compound  symmetry  system  functional  result
Ag2CuNiIn8  P422  -  DFT-PBEsol  volume 20 Å3/atom
monoclinic SnSi5  P2_1/m, #11  neutral Sn vacancy (V_Sn), 24-site supercell, μ_Sn at the Sn-rich limit  DFT-r2SCAN  formation enthalpy 3.6 eV